First-principles data

crystal, symmetry, system, method, remark, result
elementary step PH2* → PH* + H* on Si-terminated MoSi2(10-11) (hexagonal phase), -, -, harmonic transition-state theory on rev-vdW-DF2, this method missed its lab check on barriers; the saddle is mainly another motion than the bond's breaking, "common logarithm of the rate constant of the back reaction in s⁻¹ per site, at 300 °C and unit coverages 6.4"
Mo(NH3)Cl3* dissociation to MoCl3* + NH3* on β-Mo2N(001) (Mo/N termination), -, -, rev-vdW-DF2, "the barrier may be far too high, as the path may not begin at the reactant's lowest pose", "Mo-N separation at the saddle point for the dissociating bond 2.61 angstrom; absolute value of the transition-state imaginary frequency, frozen slab 176 cm^-1; net Bader charge on the adsorbate in the activated complex -0.85 e; ZPE(TS) − ZPE(reactant state) -0.05 eV"
interstitial H in amorphous InGaZnO4 of low density (5.53 g/cm³), -, 168-atom sample no. 5, HSE06 + transition-state theory with r²SCAN prefactors, "a learned potential made the glass; the activation energy is too high, to judge by measurements", lg(D / cm² s⁻¹) at 100 °C for q = +1 -21.4; lg(D / cm² s⁻¹) at 200 °C for q = +1 -17.2; lg(D / cm² s⁻¹) at 300 °C for q = +1 -14.5; lg(D / cm² s⁻¹) at 400 °C for q = +1 -12.6
tantalum(IV) carbide, "Fm-3m, no. 225", "vacancy-mediated migration of tungsten, substituting for Ta, as a complex with a vacant Ta site", HSE06 on r²SCAN geometries, not checked against measurements; a hybrid on so coarse a k-mesh is unreliable in a metal; activation energies built on it missed their lab check, migration energy for three-dimensional diffusion 5.21 eV
bare W(110) slab, -, "Mo atom (bonded to 6 C) of intact adsorbed Mo(CO)6, areal coverage of 0.88 per square nanometer", PBEsol ΔSCF on r²SCAN+rVV10 geometries, "not checked against measurements; at best metastable, as a reacted form is lower; less sure for a transition metal in a compound", Mo 3d5/2 binding energy plus the adsorbate-free surface's work function minus the 3d5/2 binding energy of Mo bonded to 6 C in gaseous molybdenum hexacarbonyl -2.02 eV
Mg/Si co-substituted wurtzite GaN with cation-site fractions of 16.7% Mg and 16.7% Si, -, "fully relaxed, single Ga32Mg8Si8N48 SQS", HSE06, the same calculation in r2SCAN+rVV10 missed its lab check, ε∞ (E ⊥ c) 4.79; high-frequency dielectric constant parallel to the c axis 4.93
wurtzite gallium mononitride, -, "iron in an interstitial position, defect charge +1, electron spin 3/2, point symmetry close to C_3v", HSE06, -, net spin magnetization summed over all Fe sites 2.77 electrons; net spin magnetization summed over all Ga sites 0.02 electrons; net spin magnetization summed over all N sites 0.20 electrons
aqueous-phase silicon–oxygen bond cleavage by HF with participation of H3O⁺ in hydrogen silsesquioxane modeled as the SiH3–OSiH3 cluster, -, "explicit solvation by 3 extra waters, 1 molar etchant in preassociated form, associative channel, distinct from the lowest channel identified", PBE0-D3(BJ)/SMD//B3LYP-D4, "this method missed its lab check; rough, as a constrained structure stands in for a saddle", Gibbs free energy of activation ΔG‡ at 25 °C for the greatest climb from the reactants or any previously reached minimum 61.5 kJ/mol
"process e⁻ + Ru(CO)(PF3) → Ru(CO)⁻ + PF3 (DEA, gas phase)", -, -, r²SCAN-D4//ωB97X-D3(BJ), not checked against measurements; a ground state's spin is unsure, thermochemical threshold Eth(0 K) 0.64 eV
wet-etch step in which aqueous HF2⁻ breaks the Ge-Si bond of the SiGe cluster model GeH(GeH3)2-SiH3, -, "1 M etchant, +3 explicit H2O, direct reaction, no adduct formed", r²SCAN-D4/SMD//B3LYP-D4, "this method missed its lab check; no saddle was found, so a constrained structure stands in for it", "TS1 Gibbs energy minus the sum of the isolated reactant Gibbs energies (Ge-F formation, Ge-Si scission, T = 25 °C) 176.3 kJ/mol"
the gas-phase dissociative ionization e⁻ + Fe(CO)3(PH3) → Fe(CO)2(PH3)⁺ + CO + 2 e⁻, -, -, B2GP-PLYP-D3(BJ)//ωB97X-D3(BJ), not checked against measurements; a ground state's spin is unsure; spin-contaminated, thermochemical threshold Eth(0 K) 7.92 eV
"Sr-doped m-ZrO2 (P21/c), 3.12 cat% Sr, with 1.56% compensating O vacancies", -, "lattice-matched to the polar phase's (111) plane under +1% biaxial strain, own minimum-energy orientation, cation disorder from a single Zr31SrO63 SQS", GGA-PBEsol, not checked against measurements, relative energy with respect to the ferroelectric Pca2_1 film 20.1 meV per formula unit
O interstitial in amorphous Ga-Zn-O (Ga:Zn = 2:1), -, "at a site where it rests at charge 0 as a peroxide ion, with O bonded to Ga at 1.89 Å, Zn at 2.10 Å, and O bonded to Ga at 1.95 Å, Zn at 2.16 Å, Zn at 2.22 Å, Fermi level at the conduction band minimum, against ½O2", r²SCAN, "a learned potential made the glass; not checked against measurements, and a related check on crystals missed; one site in one model; includes a lasting rearrangement of the glass", defect formation energy E^f[X^q] for q = 0 0.82 eV; defect formation energy E^f[X^q] for q = -2 -2.13 eV
metallic silver, "Fm-3m, no. 225", "interstitial hydrogen at an intrinsic stacking fault on the (111) plane, vs. its ground-state site in the bulk crystal", RPBE on rescaled r²SCAN geometries (VASP), not checked against measurements, E_site at d = 0.0 Å from the fault center (next to 6 Ag) -0.010 eV
reaction MoO2Cl2* + Si* → MoO2Cl* + SiCl* on the Mo(110) surface, -, -, harmonic transition-state theory on rev-vdW-DF2, "this method missed its lab check on barriers; only an estimate, as no saddle converged", "log10 of the site-normalized forward rate constant in s⁻¹ at unit coverages, 200 °C -2.3; log10 of the site-normalized forward rate constant in s⁻¹ at unit coverages, 300 °C 0.4; log10 of the site-normalized forward rate constant in s⁻¹ at unit coverages, 400 °C 2.2; common logarithm of the rate constant of the back reaction in s⁻¹ per site, at 300 °C and unit coverages 4.0"
quartz (silicon(IV) oxide), "P3_221, no. 154", "technetium at the silicon position, charge +2, spin 1/2, about C2 symmetry, nucleus: O with 2 Si at 1.58 to 1.62 Å, 3.91 Å from the atom with the most spin, mean of 2 alike", HSE06, -, ¹⁷O isotropic hyperfine coupling constant -0.46 MHz; ¹⁷O anisotropic HFCC A_aniso (A∥ = A_iso + 2A_aniso) -0.53 MHz; nuclear quadrupole coupling constant of ¹⁷O -5.50 MHz; electric field gradient asymmetry parameter 0.28; spin density integrated over the atom's Voronoi cell 0.002 electrons; p-orbital spin population in the atom's PAW sphere 0.001 electrons
the gas-phase abstraction Ir(EtCp)(chd) + OH → Ir(cyclo[C(CHCH3)CHCHCHCH])(chd) + H2O, -, "chd: 1,3-cyclohexadiene", transition-state theory with Eckart tunneling on PW6B95-D3(BJ)//ωB97X-D3(BJ), "not checked against measurements; overstated, as the saddle lies below the reactants", "log10 k at 100 °C (high-pressure limit, k in cm³ molecule⁻¹ s⁻¹) -10.4; log10 k at 200 °C (high-pressure limit, k in cm³ molecule⁻¹ s⁻¹) -11.0; log10 k at 300 °C (high-pressure limit, k in cm³ molecule⁻¹ s⁻¹) -11.3; log10 k at 400 °C (high-pressure limit, k in cm³ molecule⁻¹ s⁻¹) -11.6"
c-elemental silicon, -, "bromine in an interstitial position, lowest-energy state along the hop path", HSE06, a rival form or path lies close; the same calculation in r2SCAN missed its lab check, "relaxation volume at charge +1, Fermi level at the top of the valence band 23.7 Å^3; relaxation volume ΔV_rel of the +1 charge state, Fermi energy at the conduction band edge 20.8 Å^3"
TaN, P-6m2, "F migration by the interstitial mechanism, in the slowest direction, within the (001) plane", PBEsol + harmonic transition-state theory on rescaled r²SCAN geometries and vibrations, not checked against measurements; a lower path may have been missed, "log₁₀[D(100 °C)/(m² s⁻¹)] -65.2; log₁₀[D(400 °C)/(m² s⁻¹)] -38.8; log₁₀[D(800 °C)/(m² s⁻¹)] -26.6; effective activation energy of diffusivity, −kB d(ln D)/d(1/T), at 400 °C 4.39 eV; base-10 logarithm of the Arrhenius prefactor for diffusion in m²/s at 400 °C -6.0"
"SiCl(CH3)3 + N2H4 → Si(CH3)3(NHNH2) + HCl TS (protolysis, gas phase)", -, singlet-state reaction, ωB97X-D3(BJ), -, Si-Cl distance (breaking bond) 2.39 angstrom; Si-Cl Mayer bond order (breaking bond) 0.69; H-N distance (breaking bond) 1.02 angstrom; H-N Mayer bond order (breaking bond) 0.93; r_Si–N (forming bond) 2.01 angstrom; Mayer bond order of the forming Si-N bond 0.70
the gas-phase reaction SnMe3(NEtMe) → SnMe3 + NEtMe, -, -, a collision-limit estimate on PBE0-D3(BJ), not checked against measurements, common logarithm of an upper bound on the high-pressure-limit rate constant in s⁻¹ at 200 °C -7.8; common logarithm of an upper bound on the high-pressure-limit rate constant in s⁻¹ at 300 °C -3.0; common logarithm of an upper bound on the high-pressure-limit rate constant in s⁻¹ at 400 °C 0.3
Ga2O3 (amorphous), -, "Ga atom (neighbours O at 1.86, 1.88, 1.88 and 1.90 Å; nearest metal Ga at 2.89 Å; 4.12 Å from the defect) at an O vacancy holding one H (charge 0; as H on metal; the missing O was bonded to 2 Ga; nearest metals Ga at 1.2 Å, Ga at 2.2 Å, Ga at 3.2 Å, Ga at 3.5 Å and Ga at 3.5 Å)", HSE06 on r²SCAN geometries, not checked against measurements; a learned potential made the glass; this method's Ga and In couplings were 30 to 70% too small in two measured radicals; the isotropic part lacks core polarization; this form is never the stable one in HSE06, A_iso(⁶⁹Ga) 86.0 MHz; ⁶⁹Ga hyperfine tensor eigenvalue closest to zero 83.0 MHz; ⁶⁹Ga HFC tensor principal value of intermediate magnitude 83.0 MHz; principal value of A(⁶⁹Ga) with the largest magnitude 91.0 MHz
amorphous Si3N4 with surface densities of 4.3 NH2 and 4.3 NH per nm², -, "reaction N-H* + MoCl5 → N-MoCl4* + HCl at a full inhibitor layer of methanesulfonic acid (bound by MeSO3H + NH2* → CH3SO3* + NH3; 3.4 per nm²), 1.16 nm² supercell, gas pressure 10 Pa", transition-state theory on rev-vdW-DF2//r²SCAN+rVV10, not checked against measurements; an unconfirmed saddle; its edge-sharing tetrahedra may be unusually reactive; one patch of a glass that a learned potential made; the slab has a lower form; with estimated vibrations, "activation energy of the reaction from the adsorbed state, from the local Arrhenius slope at 400 °C 2.19 eV; base-10 logarithm of the unimolecular rate constant from the adsorbed state in s⁻¹ at 400 °C -3.2; log10 of the reverse rate constant in s⁻¹ at 400 °C -0.2; log10 of the reaction probability per surface collision at 400 °C -17.7"
gas-phase reaction HfI4 + Si(OOH)(OSiH3)3 → Hf(OOSi(OSiH3)3)I3 + HI, -, second reactant: a molecular model of a hydroperoxide; surface modeled: silica, transition-state theory with Eckart tunneling on PBE0-D3(BJ)//ωB97X-D3(BJ), "not checked against measurements; another of the model's groups binds in the highest saddle, which may lie too low; overstated, as the saddle lies below the reactants", "log10 k at 100 °C (high-pressure limit, k in cm³ molecule⁻¹ s⁻¹) -13.6; log10 k at 200 °C (high-pressure limit, k in cm³ molecule⁻¹ s⁻¹) -14.3; log10 k at 300 °C (high-pressure limit, k in cm³ molecule⁻¹ s⁻¹) -14.7; log10 k at 400 °C (high-pressure limit, k in cm³ molecule⁻¹ s⁻¹) -15.0"
a-InGaZnO (In:Ga:Zn = 2:2:1), -, "O atom (bonded to 2 In and 2 Ga; to 1 In, 2 Ga and 1 Zn without the defect; 3.96 Å from the defect) at interstitial H (charge -1; as H on metal; nearest metals Zn at 1.6 Å, In at 2.3 Å, In at 2.6 Å, Ga at 3.4 Å and In at 3.6 Å)", r²SCAN, such values missed their lab check; a learned potential made the glass; usually not the lowest form at this charge, ¹⁷O C_Q 2.96 MHz; quadrupolar asymmetry parameter ηQ 0.81
clean (100)-oriented TiN surface, -, "reaction Ru(EtCp)2 → C14H17Ru* + H* (by C-H scission, on the surface's metal atoms; Ru(EtCp)2 = bis(ethylcyclopentadienyl)ruthenium) at a full inhibitor layer of N,N-dimethylaniline (bound by PhNMe2 → C8H10N* + ½ H2; 2.2 per nm²), less one molecule per cell,, 1.78 nm² surface unit cell", rev-vdW-DF2//r²SCAN+rVV10, not checked against measurements; a higher saddle may lie on the way; an unconfirmed saddle; its electronic state is in doubt, "TS energy relative to separated reactants 1.45 eV; transition-state energy relative to the adsorbed state 2.65 eV; shift of the transition-state energy by the inhibitor, inhibited less uninhibited surface, each at its best site 0.97 eV"
isolated Mn⁰–Te⁰ atom pair, -, most stable electronic state found within the spin-unrestricted approach, scalar-relativistic r²SCAN, -, Nα − Nβ at R = 0.3 Å 1; Nα − Nβ at R = 0.4 Å 3; Nα − Nβ at R = 0.45 Å 3; Nα − Nβ at R = 0.5 Å 3; Nα − Nβ at R = 0.6 Å 3; Nα − Nβ at R = 0.7 Å 3
"Sr-doped, O-deficient tetragonal ZrO2 (P42/nmc) with Sr on 6.25% of cation sites and compensating vacancies on 3.12% of O sites", -, "lattice-matched to the polar phase's (001) plane under -2% biaxial strain, own minimum-energy orientation, cation disorder from a single Zr30Sr2O62 SQS", r²SCAN, not checked against measurements, mean optical dielectric constant 4.97
isolated Li⁰–Co⁰ atom pair, -, "lowest electronic state found, classical scattering, repulsive part of the potential, vs. center-of-mass energy", scalar-relativistic MP2, "not checked against measurements; less sure, as one determinant describes the pair poorly", σm at 100 eV 1.41 Å²; σm at 300 eV 0.721 Å²; σm at 1000 eV 0.298 Å²; σm at 3000 eV 0.114 Å²
the gas-phase ion-pair formation e⁻ + MnH → Mn⁺ + H⁻ + e⁻, -, -, ωB97M-V//ωB97X-D3(BJ), not checked against measurements; a ground state's spin is unsure, thermochemical threshold Eth(0 K) 8.24 eV
fluorite AuAl2(110) under a thin melt-quenched TiN layer, -, "layer areal density 44 atoms/nm², average of 2 samples, 153 Å² in-plane cell", LAK + Boltzmann transport, "the same calculation in r2SCAN missed its lab check on pure metals; a learned potential made the layer; the bare face reconstructs in this cell; so thin a layer can crystallize, which makes the result depend on the cell", "drift-momentum loss fraction 1 − p on electron scattering (specular = 0) 0.927; Δρ·d per surface, thick-film limit, averaged over current directions 16.47 μΩ cm nm; surface-scattering contribution to the resistivity–thickness product per surface, thick-film limit, current along [1-10] 16.65 μΩ cm nm; surface-scattering contribution to the resistivity–thickness product per surface, thick-film limit, current along [001] 16.30 μΩ cm nm"
isolated F⁰–Ne⁰ atom pair, -, "lowest-lying state found, rV(r)/(Z_1Z_2) in atomic units", scalar-relativistic r²SCAN, not checked against measurements, screening function at r = 0.07 Å 0.629; screening function at r = 0.1 Å 0.533; screening function at r = 0.125 Å 0.468; screening function at r = 0.15 Å 0.413; screening function at r = 0.2 Å 0.333; screening function at r = 0.25 Å 0.273